When SnAg2BaS4 (I222) (uniaxially strained by -1.2% along [010]) is calculated with HSE06 hybrid DFT, the d_max from Sn to its first coordination shell is 2.396 Å and the ⟨ε_⊥⟩ is 0.368 %.